First-principles data

PBEsol gives zircon LuVO$_{4}$ a formation energy from the elements of -3.07 eV/atom.